Computed values

* ordered Hf0.5Zr0.5Zn [Fm-3m, cubic]: DFT-r2SCAN formation energy per atom -0.28 eV atom⁻¹
* NaNi2GeO6 [P1, triclinic]: r²SCAN+rVV10 ρ_calc 4.46 g cm⁻³, formation energy with respect to competing phases 19 meV per atom, cohesive energy 4.67 eV atom⁻¹